DFT results

CsNi2F6 (Imma, #74) by r2SCAN+U -> net spin moment 0.56 μB per atom
Rb3AgO2 (Ibam, #72) by r2SCAN+rVV10 -> net spin moment 0.00 μB per atom
Zn4MnN4F (I-4) by r2SCAN+rVV10 -> net spin moment 0.20 μB per atom
NbOI2 (C2, #5) by GGA-PBE -> net spin moment 0.00 μB per atom
Mn2FePd3Sb3 (Imm2, #44) by r²SCAN -> net spin moment 1.44 μB per atom
Lu3RhO6 (R-3, #148) by r2SCAN+rVV10 -> net spin moment 0.00 μB per atom
Bi3CoOs3O13 (Cm, #8) by r²SCAN -> net spin moment 0.09 μB per atom
CsAlTeSe (Immm, #71) by r²SCAN -> net spin moment 0.00 μB per atom
P2NBr7 (C2/m, #12) by r2SCAN+rVV10 -> net spin moment 0.00 μB per atom
TlCoF6 (P-1) by HSE -> net spin moment 0.00 μB per atom
Li5Ca3MnN6 (R3, #146) by r²SCAN -> net spin moment 0.00 μB per atom
SmMnSi (P4/nmm) by r²SCAN (remark: 4f moments left out) -> net spin moment 0.00 μB per atom